DFT results

Mg₂GaAl in C2/m by r2SCAN → bulk modulus B 57 GPa
KNd(SO₄)₂ in P-1 by r2SCAN → shear modulus μ 24.6 GPa, Young modulus 61.2 GPa, Poisson's ratio 0.24, D_calc 3.92 g/cm3, inverse volume compressibility 34.4 GPa, elastic anisotropy index Aᵁ 2.0 [measured: density = 3.78 g/cm³ (triclinic, X-ray)]